DFT results

HSE06 gives stannite ZnCu2GeS4 a theoretical bandgap of 1.70 eV. In experiments on it, the band gap is 2.25 eV (stannite, 300 K, direct).

LC-ωPBE gives Ga3AgAs2Se2 (P-4m2, no. 115) a theoretical bandgap of 5.71 eV.

HSE06 predicts that Au4Ta (I4/mmm, no. 139) has a theoretical bandgap of 0.00 eV.

HSE06 gives zinc-blende CdS a theoretical bandgap of 2.13 eV. In experiments on it, the band gap is 2.4 eV (sphalerite).

HSE06 gives CuRbC2 (P42/mmc, no. 131) a theoretical bandgap of 3.24 eV.

LDA gives V3MoSi2 (Fmm2) a theoretical bandgap of 0.00 eV.

r2SCAN+rVV10 predicts that Ir5Ta (C2/m, no. 12) (at the lattice parameters of TaPt5) has a theoretical bandgap of 0.00 eV.

HSE06 gives Mo3WTa (I4mm, no. 107) a theoretical bandgap of 0.00 eV.

r²SCAN gives Heusler InCu2Lu a theoretical bandgap of 0.00 eV.

GAM gives InSe (I4/mmm, no. 139) a theoretical bandgap of 0.00 eV. As measured, InSe (phase not stated) has a band gap of 1.2 eV (approximate).

HSE06 predicts that BeCdPH (P3m1, no. 156) has a theoretical bandgap of 0.00 eV.

HSE06 gives Al3NP2 (P63mc, no. 186) (pressurized to 2.5 GPa) a theoretical bandgap of 0.94 eV.